First-principles data

When a defect pair of La at the Hf position and W at the Hf position in m-hafnium oxide is calculated with HSE06 (remark: some electrons of La_Hf–W_Hf(-4) may be the host's own), the net spin magnetic moment ms at defect charge -4 is 1 Bohr magnetons.